First-principles data

amorphous Ga-Zn oxide (Ga:Zn = 1:2), O atom (bonded to 1 Ga and 3 Zn at 1.85 to 2.20 Å), defect-free, quenched sample 6 by LAK on r2SCAN geometries (remark: such values missed their lab check; a learned potential made the glass) → oxygen-17 quadrupolar coupling C_Q -2.70 MHz
hydroxylated hexagonal La2O3(0001), with 10.0 OH per nm², O atom (in CHO2; bonded to C, and to La of the surface; accepting 3 H bonds from O) of reacted HCOOH (split into CHO2 (on La) and H (on O)), coverage 0.83 per nm² by r2SCAN on r2SCAN+rVV10 geometries (remark: one of several forms of this termination; the surface is metastable, as it has a lower form; other products may be lower; a little less sure, as it converged slowly) → Bader charge of O with the core hole (hole charge included) -0.74 e, adsorbate Bader electron gain in the core-hole state (overstates charge transfer) 0.15
monoclinic HfO2(-111) hydroxylated to 2.3 bridged and 2.3 terminal OH groups/nm², N atom (in C3H9HfNO; bonded to 2 C and Hf) of the adsorbed product of the step (O)2Hf(NEtMe)2* + H2O → (O)2Hf(NEtMe)(OH)* + HNEtMe (earlier: Hf(NEtMe)4 binds at O-H and loses NEtMe as HNEtMe, then the grafted group loses NEtMe as HNEtMe to another O-H), coverage 0.76 per nm² by r2SCAN ΔSCF on r2SCAN+rVV10 geometries (remark: not checked against measurements; the product may have lower forms) → binding-energy offset of the N 1s photoemission line from that of N bonded to one Hf and 2 C in Hf(NMeEt)4 gas -0.06 eV
the reaction Ta(CH3)3Cl2* → Ta(CH2)(CH3)2Cl2* + H* on Si-terminated TaSi2(10-12) precovered with 7.9 Cl per nm², 1.53 nm² cell by optB88-vdW//rev-vdW-DF2 (remark: the same calculation in rev-vdW-DF2 missed its lab check on clean surfaces' barriers; the surface itself rearranges; the layer rearranges into a lower form than its reference; counts from the reactant's rearranged layer; the top may be too high, as its layer is in a higher form than the reactant's; may include a further rebuilding of the surface) → forward activation barrier from the adsorbed reactant 2.36 eV
tantalum-doped rutile GeO2 (P42/mnm), 2.08% Ge-site substitution, 7.5×10²⁰ cm⁻³, periodic array of neutral dopants, at the undoped r2SCAN lattice, no spin-orbit coupling by LAK on r2SCAN geometries (remark: the same calculation in HSE06 missed its lab check; dopant states pin the Fermi level, so the carrier count is an estimate) → Fermi level position above the VBM 3.088 eV, shift of the absorption edge to higher energy 0.239 eV
H at an interstitial site in amorphous Ga-Sn oxide (Ga:Sn = 1:1 at. ratio), mean over sites by DD-PBE0 + transition-state theory with r2SCAN prefactors (remark: a learned potential made the glass; not checked against measurements; only 5 of 12 sites gave a value) → log10(rate/s⁻¹) at T = 100 °C, hydroxyl formation from H bound to metal, lowest-barrier hop, defect charge -1 3.9, log10(rate/s⁻¹) at T = 250 °C, hydroxyl formation from H bound to metal, lowest-barrier hop, defect charge -1 6.6, log10(rate/s⁻¹) at T = 400 °C, hydroxyl formation from H bound to metal, lowest-barrier hop, defect charge -1 8.1
beta-Ga2O3, (Be(Ga)–Si(Ga)) defect complex, charge +1, spin 1/2, on the Ga site with 4 O at a mean 1.84 Å and the Ga site with 4 O at a mean 1.84 Å, about Cs symmetry, nucleus: Si with 4 O at 1.64 to 1.65 Å, part of the defect, 3.22 Å from the atom with the most spin by PBEsol on HSE06 geometries → atomic spin population (Voronoi partitioning) -0.001 electrons
4H-SiC, Be(Si) defect, 4H polytype, charge 0, C1 symmetry, local vibrational mode: the highest of 2, mainly a stretch of C-Be, in a phonon gap by r2SCAN meta-GGA (remark: its lab check passed, but had no case like this; the ground state's spin is unsure) → Δν_harm (¹²C→¹³C, one C at 1.78 Å from defect Be) -16.0 1/cm
monoclinic ZrO2, (F(O)–F(O)) defect complex, charge +1, spin 1/2, on the O site with 3 Zr at a mean 2.09 Å and the O site with 3 Zr at a mean 2.09 Å, about C1 symmetry, nucleus: F with 3 Zr at 2.20 to 2.29 Å and 1 O at 2.49 Å, part of the defect, 2.21 Å from the atom with the most spin by r2SCAN on HSE06 geometries → atomic spin population (Voronoi partitioning) 0.012 electrons
GaN, (In(Ga)–Zn(Ga)) defect complex, charge 0, spin 1/2, about Cs symmetry, nucleus: N with 2 Ga at 1.91 Å, 1 Zn at 1.98 Å and 1 In at 2.12 Å, 3.16 Å from the atom with the most spin by DD-PBE0 on HSE06 geometries → isotropic hyperfine parameter A_iso of ¹⁴N 7.23 MHz, ¹⁴N dipolar HFCC A_dip (A∥ = A_iso + 2A_dip) 7.49 MHz, CQ(¹⁴N) 1.10 MHz, atomic spin population (Voronoi partitioning) 0.147 electrons
Si-terminated Mo3Si(110) surface covered by a layer of F atoms, 10.3 F atoms/nm² by BEEF-vdW on rescaled rev-vdW-DF2 geometries (remark: the same calculation in rev-vdW-DF2 missed its lab check on pure metals; metastable, as a structure with another adatom moved lies lower) → reaction energy per F atom for HF(g) → F* + ½ H2(g), negative if exothermic -0.93 eV
reaction Ni(Cp)* → Ni(cyclo[CCHCHCHCH])* + H* on Al-terminated Ni2Al3(10-11) by rev-vdW-DF2 → dTS(C-H), breaking bond 1.58 Å, magnitude of the TS imaginary frequency with the slab atoms held fixed 1382 1/cm, Bader charge on the adsorbate in the transition state (net) -2.49 e, E_ZPE(TS) − E_ZPE(IS) -0.21 eV
monoclinic As2Se3 (P21/c), interstitial Ni by HSE06 hybrid DFT (remark: a lower state may be missing; less sure for a partly filled d or f shell; this method missed its lab check) → ε(2+/+) − Ev 0.53 eV, Ec − ε(2+/+) 1.51 eV, ε(+/0) − Ev 1.37 eV, Ec − ε(+/0) 0.66 eV
gaseous AsMe2(iPr), name: isopropyldimethylarsine by binary-encounter-Bethe (BEB) theory on G0W0 levels//ωB97X-D3(BJ) (remark: not checked against measurements) → Maxwellian electron-impact ionization rate coefficient at Te = 2 eV 6.7e-16 m³/s, Maxwellian electron-impact ionization rate coefficient at Te = 3 eV 4.9e-15 m³/s, Maxwellian electron-impact ionization rate coefficient at Te = 5 eV 3e-14 m³/s, Maxwellian electron-impact ionization rate coefficient at Te = 10 eV 1.5e-13 m³/s
gaseous NbHEt4, name: tetraethylhydridoniobium by binary-encounter-Bethe (BEB) theory on G0W0 levels//ωB97X-D3(BJ) (remark: not checked against measurements) → total ionization cross section at an incident electron energy of 10 eV 0.745 Å², total ionization cross section at an incident electron energy of 12 eV 2.40 Å², total ionization cross section at an incident electron energy of 15 eV 6.20 Å², total ionization cross section at an incident electron energy of 20 eV 13.7 Å², total ionization cross section at an incident electron energy of 30 eV 24.0 Å², total ionization cross section at an incident electron energy of 50 eV 31.4 Å²
Nb at the Cu(111)/TaN(0001) coincidence interface with N-terminated WC-type TaN, one solute atom per 0.66 nm², matched at 4:3 surface cells, rotated by 30°, TaN strained by -0.6% and -0.6% by DFT (PBEsol) (remark: not checked against measurements; an idealized interface, with no sites tried inside the TaN; may depend strongly on the coverage; the two sides sheared, so it depends on the coverage) → lowest segregation energy, referenced to a substitutional site in bulk Cu (negative values favour segregation) -2.91 eV
β-ZrF4(100) carrying one extra ZrF4 formula unit, reaction ZrI* + 3 F* → ZrF3I(g) at the added Zr atom (originally bonded to 6 F), 1.54 nm² cell by HSE06-D3(BJ)//r2SCAN+rVV10 (remark: not checked against measurements) → energy change on desorption of the etch product 1.74 eV
Hf (P63/mmc), vanadium diffusion via vacancies, on Hf's site, paired with a vacancy of Hf by r2SCAN meta-GGA → μ(V) in the lowest-energy state 2.33 Bohr magnetons, relaxation volume in the lowest-energy state -13.8 Å3, closest V-Hf contact in the lowest-energy structure 3.01 Å
β-Si3N4(0001) slab with 6.0 NH2 and 6.0 NH surface sites per nm², reaction N-H* + ZnMe2 → N-ZnMe* + CH4 (first ligand exchange), 1.50 nm² cell by transition-state theory on rev-vdW-DF2//r2SCAN+rVV10 (remark: r2SCAN+rVV10 missed its lab check on barriers) → log_10 k(300 °C) for barrier crossing by the adsorbed reactant (k in s⁻¹) 1.6, log_10 k(400 °C) for barrier crossing by the adsorbed reactant (k in s⁻¹) 3.2
ordered Hf0.5Zr0.5O2 (Pc), (La(Zr)–V(O)) defect complex, on the O site with 1 Hf + 2 Zr neighbours at a mean 2.11 Å, net spin 1 μB at charge 0 and 0 μB at charge -1 by DD-r2SCAN (remark: such barriers missed their lab check, and real ones can be far lower) → classical electron capture barrier at charge 0 from the configuration coordinate diagram 0.09 eV, activation barrier for capture of an electron at charge 0, Marcus model 0.07 eV
aqueous [La(H2PO4)2(H2O)6]⁺ ion, square antiprismatic, singlet, ligand bound by 2 phosphoryl O, protonated at phosphoryl O ×4; ligand, in any protonation state: phosphate by ωB97M-V/SMD//B3LYP-D4 with 12 explicit outer waters → total charge on the outer waters from IAO population analysis 0.36 e
argutite (GeO2), (Sb(Ge)–V(Ge)) defect complex, charge -2, spin 1/2, about C1 symmetry, nucleus: Ge with 6 O at 1.87 to 1.94 Å, 3.27 Å from the atom with the most spin by HSE06 hybrid DFT (remark: the isotropic part lacks core polarization) → ⁷³Ge isotropic HF parameter a 1.43 MHz, anisotropic ⁷³Ge hyperfine coupling constant b (A∥ = a + 2b) -0.08 MHz
substitutional Be on the Ti site in amorphous Ti35Al15N50, mean over sites by r2SCAN meta-GGA (remark: not checked against measurements; a learned potential made the glass; only 1 site gave a value; sites were chosen for an easy hop of the host's atom) → E_bind to an adjacent Ti vacancy (> 0 for attraction) -0.51 eV, migration barrier into a neighboring Ti vacancy 0.29 eV, difference in vacancy-mediated diffusion activation energy from Ti self-diffusion, taken as barrier difference less vacancy binding energy 0.18 eV
amorphous indium gallium zinc oxide with an atomic ratio of In:Ga:Zn = 2:1:2, O atom (bonded to 2 In and 1 Zn; 3.59 Å from the defect) at interstitial H (charge -1; as H on metal; nearest metals Zn at 1.7 Å, Zn at 1.8 Å, In at 3.0 Å, Ga at 3.0 Å and In at 3.2 Å) by HSE06 on r2SCAN geometries (remark: such values missed their lab check; a learned potential made the glass; usually not the lowest form at this charge) → oxygen-17 quadrupolar coupling C_Q 6.05 MHz